NiAs-type CuSn (P6₃/mmc), +2% uniaxial strain along [0001], other dimensions held / LDA (remark: doubtful) / uniaxial stress, positive in tension: 3.393 GPa
ω-Ti, +0.75% shear strain between [11-20] and [0001] / PET-MAD-S 1.6 (machine-learned potential) / energy relative to the unstrained cell: 0.193 meV/atom / shear stress: 0.422 GPa
wurtzite BN, at 7.5 GPa / PBE / mean electron mass: 0.41 m_e
Nb (Im-3m) / PBEsol / bulk modulus: 185 GPa; vs measured: bulk modulus 175.7 GPa (isothermal, diamond anvil cell XRD)